* Ra2TeH2 (I4/mmm): r2SCAN Voigt–Reuss–Hill shear modulus 16.47 GPa, VRH-averaged elastic modulus E 41.71 GPa, elastic stiffness coefficient c11 64.08 GPa, elastic stiffness coefficient c12 12.78 GPa, elastic stiffness coefficient c13 18.65 GPa, elastic stiffness coefficient c33 42.51 GPa
* rhombohedral SrZrN2 (R-3m, no. 166), neutral Sr vacancy defect, 52-atom supercell, elemental reference states: r2SCAN (remark: doubtful) E_form 4.33 eV
* monoclinic Sr2UCu2S5 (C2/m, no. 12), (010) slab, film thickness 5.9 Å: HSE06 net magnetization 0.20 μ_B/atom
* trigonal ordered NbWS3.5Te0.5 (P3m1, no. 156), Ta atom occupying a W lattice site (site 2 of 2), site fraction 1/6: rev-vdW-DF2 (remark: doubtful: it includes the strain energy of another functional's geometry) substitutional energy -1.19 eV